DFT results

Within DFT (PBEsol), (Ca, Ta)-codoped t-HfO$_{2}$ (P42/nmc) with dopants on 3.12% and 6.25% of cation sites, respectively (zero external stress, random alloy modelled by one Hf$_{29}$Ta$_{2}$CaO$_{64}$ SQS) (remark: not checked against measurements; the tetragonal cell is distorted, and is tetragonal only on average) is found to have a mean optical dielectric constant of 5.21.

(Sc, W)-codoped t-ZrO$_{2}$ (P42/nmc) with dopants on 6.25% and 3.12% of cation sites, respectively (zero external stress, random alloy modelled by one Zr$_{29}$Sc$_{2}$WO$_{64}$ SQS) was studied in DFT-LDA (remark: not checked against measurements), where its minimum pseudocubic lattice parameter equals 5.029 Å, its pseudocubic lattice parameter b$_{pc}$, with a$_{pc}$ ≤ b$_{pc}$ ≤ c$_{pc}$ equals 5.029 Å and its maximum pseudocubic lattice parameter equals 5.099 Å.

Within BEEF-vdW on rescaled rev-vdW-DF2 geometries, H absorbed interstitially just under the Al-terminated NiAl(100) surface (1.5 H nm⁻², minimum-energy site for 2.15 Å ≤ depth ≤ 4.3 Å) (remark: the same calculation in rev-vdW-DF2 missed its lab check on pure metals; the clean slab may be magnetic) is found to have an absorption energy of H relative to ½ H$_{2}$(g) (negative = exothermic) of 0.98 eV.

A substitutional nickel impurity at the titanium site (NiTi) in tetragonal SrTiO$_{3}$ (charge 0, atom: O with 1 Ni at 1.91 Å, 1 Ti at 1.97 Å and 4 Sr at 2.67 to 2.77 Å, 1.9 Å from the defect) was studied in DFT (r2SCAN), where its ground-state q$_{Bader}$(O) equals -1.20 e and its Δq$_{Bader}$(O) relative to the pristine bulk equals 0.11 e.